| compound | space group | case | method | result | experimental value |
|---|---|---|---|---|---|
| A15 V3Ge | Pm-3n | - | Meep, on r²SCAN | photomask dense-line image contrast 94.9 %; mask-induced best-focus difference between two pitches 6.7 nm | - |
| ZnAl<sub>2</sub>GeN<sub>4</sub> | No. 31 | - | r²SCAN+rVV10, at 300 K with vibrations | vibrationally corrected r²SCAN volume at 300 K 10.92 A^3/atom | - |
| alpha-ThC<sub>2</sub> | - | - | DFT (r2SCAN) | density ρ 9.05 g/cc; ΔE vs. competing phases -77 meV per atom; E<sub>coh</sub> 7.45 eV per atom; DOS(E<sub>F</sub>) 0.34 per eV per atom | density = 8.96 g/cm³ (monoclinic), cohesive energy = 7.35 eV per atom (monoclinic, atomization energy from thermochemical data at 298 K) |
| CdAs<sub>2</sub> | No. 98 | carriers: holes | PBEsol, with the gap widened to HSE06's | optical dielectric constant ε<sub>∞</sub> with the gap opened to match HSE06 12.3; total (electronic + ionic) dielectric constant with the gap shifted to that of HSE06 18.6 | - |